We ran r2SCAN+rVV10 on a freestanding sheet of Mg2SeI2 (R-3m) (1 layer) and found that its m_e* is 0.31 m_e.
When Cs3RbCd4O2Se4 (P1) is calculated with DFT-PBEsol, the m_e* is 0.20 m_e.
When a sheet of GeBiSbTe4 (C2/m) (1 layer) is calculated with rev-vdW-DF2, the m_e* is 0.09 m_e.
We ran DFT (r2SCAN) on Ga5As3Se3 (Pmm2) and found that its m_e* is 0.11 m_e.
When SrTeO4 (C2/c) is calculated with DFT-PBEsol, the m_e* is 0.41 m_e.
When Cs2Se3 (Cmc21) is calculated with mBJ, the m_e* is 0.63 m_e.
When KHBr2 (I4/mcm) is calculated with SCAN, the m_e* is 0.36 m_e.
We ran HSEsol on a freestanding sheet of Na2ZrCl6 (R-3) (2 layers) (remark: doubtful: the result may have an error that comes from the set-up or the analysis) and found that its m_e* is 2.49 m_e.